Computed values

orthorhombic Y3Ge3Si2 (No. 43) / r2SCAN meta-GGA / magnetic moment per atom: 0.0 μB per atom